DFT results

| Compound | Space group | System | Theory | Remark | Result |
|---|---|---|---|---|---|
| cubic Ni₄MnAl₃ | Im3̄m | - | DFT-PBE | not the ground state | magnetic moment 0.5 μB per atom |
| beta-AuSe | C2/m | Sb substituting for Se, 1 in 18 | PBE+D3 | doubtful: it includes the strain energy of another functional's geometry | substitution energy E_sub 0.3 eV |